Calculated properties

gaseous Pd(acac), name: (acetylacetonato)palladium | binary-encounter-Bethe (BEB) theory on G0W0 levels//ωB97X-D3(BJ) (remark: not checked against measurements) | total electron ionization (EI) cross-section maximum: 23.5 Å² | electron ionization (EI) cross-section peak energy: 78 eV
gaseous MgF2, name: magnesium difluoride | binary-encounter-Bethe (BEB) theory on G0W0 levels//ωB97X-D3(BJ) (remark: this method missed its lab check) | total electron ionization (EI) cross-section maximum: 4.76 Å²
gaseous AsF2, name: arsenic difluoride | binary-encounter-Bethe (BEB) theory on G0W0 levels//ωB97X-D3(BJ) (remark: this method missed its lab check) | total electron ionization (EI) cross-section maximum: 5.64 Å²
gaseous GeMe(OH)3, name: trihydroxy(methyl)germane | binary-encounter-Bethe (BEB) theory on Hartree-Fock orbitals with an ωB97M-V threshold (remark: this method missed its lab check) | total electron ionization (EI) cross-section maximum: 10.6 Å²
gaseous VO(NH2), name: amidooxovanadium | binary-encounter-Bethe (BEB) theory on G0W0 levels//ωB97X-D3(BJ) (remark: not checked against measurements) | total electron ionization (EI) cross-section maximum: 9.06 Å² | electron ionization (EI) cross-section peak energy: 84 eV
gaseous InOF, name: fluorooxoindium | binary-encounter-Bethe (BEB) theory on G0W0 levels//ωB97X-D3(BJ) (remark: this method missed its lab check) | total electron ionization (EI) cross-section maximum: 7.30 Å²
gaseous WOCl4(NCMe), name: (acetonitrile)tetrachlorooxotungsten | binary-encounter-Bethe (BEB) theory on G0W0 levels//ωB97X-D3(BJ) (remark: not checked against measurements) | total electron ionization (EI) cross-section maximum: 26.7 Å² | electron ionization (EI) cross-section peak energy: 72 eV
gaseous InMe2, name: dimethylindium | binary-encounter-Bethe (BEB) theory on Hartree-Fock orbitals with an ωB97M-V threshold (remark: this method missed its lab check) | total electron ionization (EI) cross-section maximum: 10.7 Å²
gaseous Hf(NMe2)3(NSi2H6), name: tris(dimethylamido)(disilylamido)hafnium | binary-encounter-Bethe (BEB) theory on Hartree-Fock orbitals with an ωB97M-V threshold (remark: not checked against measurements) | total electron ionization (EI) cross-section maximum: 36.5 Å² | electron ionization (EI) cross-section peak energy: 74 eV
gaseous SiMe2(NHMe), name: dimethyl(methylamido)silicon | binary-encounter-Bethe (BEB) theory on G0W0 levels//ωB97X-D3(BJ) (remark: this method missed its lab check) | total electron ionization (EI) cross-section maximum: 16.1 Å²
gaseous CH2FCHF2, name: 1,1,2-trifluoroethane | binary-encounter-Bethe (BEB) theory on G0W0 levels//ωB97X-D3(BJ) (remark: this method missed its lab check) | total electron ionization (EI) cross-section maximum: 7.85 Å²
gaseous SiMe3(NMe2), name: (dimethylamino)trimethylsilane (DMATMS) | binary-encounter-Bethe (BEB) theory on Hartree-Fock orbitals with an ωB97M-V threshold (remark: this method missed its lab check) | total electron ionization (EI) cross-section maximum: 19.7 Å²
gaseous Ge(O)Me, name: methyloxogermanium | binary-encounter-Bethe (BEB) theory on Hartree-Fock orbitals with an ωB97M-V threshold (remark: this method missed its lab check; its ionization threshold is unsure) | total electron ionization (EI) cross-section maximum: 7.40 Å²
gaseous Co(OH), name: hydroxocobalt | binary-encounter-Bethe (BEB) theory on G0W0 levels//ωB97X-D3(BJ) (remark: not checked against measurements; spin-contaminated) | total electron ionization (EI) cross-section maximum: 6.65 Å² | electron ionization (EI) cross-section peak energy: 101 eV
gaseous ZrCl4(C2H4), name: tetrachloro(ethylene)zirconium | binary-encounter-Bethe (BEB) theory on G0W0 levels//ωB97X-D3(BJ) (remark: not checked against measurements) | total electron ionization (EI) cross-section maximum: 23.1 Å² | electron ionization (EI) cross-section peak energy: 70 eV
gaseous As(CF3)2, name: bis(trifluoromethyl)arsenic | binary-encounter-Bethe (BEB) theory on G0W0 levels//ωB97X-D3(BJ) (remark: this method missed its lab check) | total electron ionization (EI) cross-section maximum: 13.1 Å²